unsupported 8-cation-layer HfO2 (-101) slab cleaved from the monoclinic P21/c phase, 35 Å² surface cell, 1 HF added to each of the top and bottom faces by r²SCAN+rVV10 (remark: not checked against measurements) => (d_1,2 − d_bulk)/d_bulk for cation planes numbered from the surface (mean over both sides of the slab) -5.7 %, (d_2,3 − d_bulk)/d_bulk for cation planes numbered from the surface (mean over both sides of the slab) 3.6 %, (d_3,4 − d_bulk)/d_bulk for cation planes numbered from the surface (mean over both sides of the slab) 0.4 %, (d_4,5 − d_bulk)/d_bulk for cation planes numbered from the surface (mean over both sides of the slab) 0.0 %
unsupported 7-cation-layer ZrO2 (-101) slab cleaved from the monoclinic P21/c phase, zero adsorbate coverage by r²SCAN+rVV10 (remark: this method missed its lab check) => (d_1,2 − d_bulk)/d_bulk for cation planes numbered from the surface (mean over both sides of the slab) -12.1 %, (d_2,3 − d_bulk)/d_bulk for cation planes numbered from the surface (mean over both sides of the slab) -7.2 %, (d_3,4 − d_bulk)/d_bulk for cation planes numbered from the surface (mean over both sides of the slab) -0.4 %